Computed values

crystal, space group, functional, min. optical phonon freq. at Γ (imag. as negative) [1/cm]
Ti3Si4Ge2, "C2, monoclinic", PET-OMAD-S (machine-learned potential), 95.31
YScS, P4/nmm, SG4, 139.4